Formula & Case & Theory & Remark & Result \\
\hline
anatase TiO$_{2}$ supercell of 8 formula units with 1 Zn and 1 W substituting for Ti & most stable configuration found, cell and ions fully relaxed, P-42m symmetry, ideal anatase axes (a ≤ b), single-domain response at fixed strain, T = 0 K & DFT-LDA & the same calculation in r2SCAN+rVV10 missed its lab check & mean static permittivity 36.7; static permittivity along a 43.7; static permittivity along b 43.7; static permittivity along c 22.6 \\
vacancy-compensated La-doped ZrO$_{2}$ (monoclinic, P21/c) with 6.25% La on cation sites and 1.56% vacancies on O sites & fully relaxed, single Zr$_{30}$La$_{2}$O$_{63}$ SQS & r2SCAN+rVV10 & - & mean static permittivity (at fixed strain) 20.6; lowest principal static permittivity (at fixed strain) 17.1; middle principal static permittivity (at fixed strain) 21.8; highest principal static permittivity (at fixed strain) 23.0 \\